[GGA-PBEsol] Zr3Zn4Se [I4/mcm, no. 140]: DOS within ~0.4 eV of E_F = 0.492 states/eV per atom
[rVV10] V2CdBr6 [C2/m, no. 12], freestanding sheet, 2 monolayers (remark: not the ground state): magnetic moment = 0.67 μ_B/atom